DFT results

crystal & space group & case & functional & density of states within about 0.2 eV of the Fermi level [states/eV per atom] \\
\hline
Nb5MnPt4 & P4/mmm & on the lattice of Nb5MnRh4 & HISS & 0.518 \\